First-principles data

Compound; System; Theory; Remark; Reactant Ead (negative for exothermic adsorption) [eV]; E(separated products) − E(separated reactants) [eV]; ΔE (separated reactants → adsorbed products, before desorption) [eV]; Desorption energy of the gas-phase product [eV]
α-cristobalite SiO2(101) with 4.9 single silanols per nm²; "reaction Zn-O-H* + GaMe3 → Zn-O-GaMe2* + CH4 (next cycle's ligand exchange; following O-H* + ZnMe2 → O-ZnMe* + CH4 and then O-ZnMe* + H2O → O-Zn(OH)* + CH4; the grafted Zn is bonded to one O and one OH of the surface), 1.63 nm² cell"; r2SCAN+rVV10; not checked against measurements; -1.13; -1.29; -1.40; 0.11
Si(100)-2×1 fully terminated by H–Si–Si–H dimers; reaction Si-H* + SiH3(NMe2) → Si-SiH3* + HNMe2 (ligand exchange on a hydrogen-ended surface), 1.18 nm² supercell; HSE06-D3(BJ)//r2SCAN+rVV10 with a CCSD(T) cluster correction; not checked against measurements; -0.46; 0.09; -0.21; 0.29